{"compound": "In2Si25C27", "space_group": "Imm2", "system": "close pair", "method": "PBEsol", "shortest In–In distance [angstrom]": 3.078}